{"formula": "SnGe5", "sg": "Imm2", "xc": "OFR2", "density of states within about 0.2 eV of the Fermi level [states/eV per atom]": 0.015}
{"formula": "CuNiSn4", "sg": "R-3m, #166", "xc": "r2SCAN meta-GGA", "density of states within about 0.2 eV of the Fermi level [states/eV per atom]": 0.332}
{"formula": "Sc3Sb2", "sg": "R-3m", "xc": "OFR2", "density of states within about 0.2 eV of the Fermi level [states/eV per atom]": 0.963}
{"formula": "NbW2Mo", "sg": "Fm-3m, #225", "xc": "r2SCAN meta-GGA", "density of states within about 0.2 eV of the Fermi level [states/eV per atom]": 0.418, "mean Fermi velocity [10⁵ m/s]": 8.174, "Drude plasma energy (mean over directions) [eV]": 7.474, "resistivity times mean free path, ρλ (mean over directions) [10⁻¹⁶ Ω m²]": 8.120}
{"formula": "V2W", "sg": "P-3m1, #164", "xc": "HISS+SOC", "density of states within about 0.2 eV of the Fermi level [states/eV per atom]": 0.731, "mean Fermi velocity [10⁵ m/s]": 4.286}
{"formula": "BeAg2SnTe4", "sg": "I-42m, #121", "case": "shear strain of +0.75% between the [100] and [001] directions", "xc": "DFT-LDA", "density of states within about 0.2 eV of the Fermi level [states/eV per atom]": 0.203}
{"formula": "WRu3", "sg": "I4/mmm, #139", "xc": "r2SCAN meta-GGA", "density of states within about 0.2 eV of the Fermi level [states/eV per atom]": 0.804, "mean Fermi velocity [10⁵ m/s]": 5.146, "Drude plasma energy (mean over directions) [eV]": 6.907, "Drude plasma energy (in the basal plane) [eV]": 6.802, "Drude plasma energy (along c) [eV]": 7.111, "resistivity times mean free path, ρλ (mean over directions) [10⁻¹⁶ Ω m²]": 6.274}
{"formula": "CoCuAl4", "sg": "R-3m, #166", "case": "at the lattice parameters of PtCuAl4", "xc": "MS0", "density of states within about 0.2 eV of the Fermi level [states/eV per atom]": 0.494}